Computed values

r2SCAN+U predicts that AgFeV2O7 in P-1 has a formation energy of -1.93 eV/atom.
r2SCAN meta-GGA predicts that TaGa in Pnma has a formation energy of -0.25 eV/atom.
r2SCAN+rVV10 gives Cu₂HgSiTe₄ in P4̄2m, #111 a formation energy of -0.09 eV/atom.
r2SCAN meta-GGA gives half-Heusler AuBiCa a formation energy of -0.81 eV/atom.
r2SCAN meta-GGA gives melilite-type Ba₂Ge₂O₇Zn a formation energy of -2.38 eV/atom.
r2SCAN+rVV10 predicts that In₁₆Nb₁₅O₄₈Pt in R3, #146 has a formation energy of -2.22 eV/atom.
r2SCAN+rVV10 gives Cl₁₀Cs₄Mg₃ in Cmce, #64 a formation energy of -2.35 eV/atom.
r2SCAN+rVV10 predicts that O₂Rb₂SSn in Cmcm, #63 has a formation energy of -1.66 eV/atom.
r2SCAN+rVV10 gives Se₃Sn₄Te in Pm, #6 a formation energy of -0.42 eV/atom.
r2SCAN+rVV10 gives Hf2TcIn in Fm-3m a formation energy of -0.28 eV/atom.
r2SCAN meta-GGA predicts that C₁₈CrRh₁₇V₃₆ in P6̄m2, #187 has a formation energy of -0.53 eV/atom.
r2SCAN meta-GGA predicts that Co₂KSi₂ in I4/mmm, #139 has a formation energy of -0.07 eV/atom.
HSE06 hybrid DFT predicts that B₂O₆SnZn in R3̄, #148 has a formation energy of -2.08 eV/atom.
r2SCAN meta-GGA predicts that Al₅MoRu₆ in Cmmm, #65 has a formation energy of -0.66 eV/atom.
r2SCAN+rVV10 predicts that Al2Se2S in Cc has a formation energy of -1.07 eV/atom.
r2SCAN+rVV10 gives CdSTe₄Zn₄ in I4̄, #82 a formation energy of -0.58 eV/atom.
r2SCAN meta-GGA gives RhY₂ in I4/mcm, #140 a formation energy of -0.61 eV/atom.
r2SCAN meta-GGA predicts that HgP in R3̄m, #166 has a formation energy of 0.01 eV/atom.
r2SCAN+rVV10 predicts that Ge₂P₂Sr in P4₂mc, #105 has a formation energy of -0.58 eV/atom.
r2SCAN+U+rVV10 gives MnO₆TeZn in P312, #149 a formation energy of -1.53 eV/atom.
r2SCAN meta-GGA gives C₂Nb₄P in Cmcm, #63 a formation energy of -0.75 eV/atom.
r2SCAN meta-GGA gives BiPd2Te3 in P21 a formation energy of -0.32 eV/atom.
r2SCAN+U gives B₁₆Co₇O₃₂Sn in C2, #5 a formation energy of -2.23 eV/atom.
r2SCAN meta-GGA predicts that Lu₄O₉Sr₃ in R32, #155 has a formation energy of -3.48 eV/atom.
r2SCAN meta-GGA predicts that Ca₂SiZn₅ in Cmcm, #63 has a formation energy of -0.33 eV/atom.
HSEsol gives Ag₂SSnTe₃Zn in Cm, #8 a formation energy of -0.31 eV/atom.
r2SCAN+U predicts that Fe₄K₄O₂₀P₅ in Cc, #9 has a formation energy of -2.34 eV/atom.
r2SCAN meta-GGA predicts that Zr3WN6 in Ia-3 has a formation energy of -1.39 eV/atom.
r2SCAN+rVV10 gives InLaO in P4/nmm, #129 a formation energy of -2.30 eV/atom.
r2SCAN meta-GGA gives AgSeY₂ in Cmcm, #63 a formation energy of -1.18 eV/atom.
r2SCAN meta-GGA gives Ag5InSn in C2/c a formation energy of 0.01 eV/atom.
r2SCAN meta-GGA gives CaNi3 in R-3m a formation energy of -0.12 eV/atom.